First-principles data

- Bi2Fe4O9 [Pbam]: r2SCAN+D3 (remark: D3 may have made this false; in its own antiferromagnetic order) magnetic moment per atom 0.0 μ_B/atom